First-principles data

According to DFT-PBEsol, CsRbLi2SiO4 [No. 2] has a calculated electronic band gap of 4.26 eV.